{"compound": "methyl-functionalized amorphous SiO2 (model of SiOCH) with 2.8 Si-CH3/nm² and 1.4 OH/nm²", "system": "(ethylcyclopentadienyl)(pyrrolyl)ruthenium adsorbed on a full inhibitor layer of acetic acid (bound by AcOH + OH* → C2H3O2* + H2O; 0.7 per nm²), simulation cell cross-section 1.45 nm²", "method": "transition-state theory on r²SCAN+rVV10", "remark": "not checked against measurements; one patch of a glass that a learned potential made; the slab may have a lower form; with estimated vibrations", "Arrhenius activation energy of molecular desorption (250 °C) [eV]": 0.54, "log10 of the prefactor of molecular desorption in s⁻¹ (250 °C)": 18.0, "log10 of the rate constant of molecular desorption in s⁻¹ (150 °C)": 11.5, "log10 of the rate constant of molecular desorption in s⁻¹ (250 °C)": 12.7}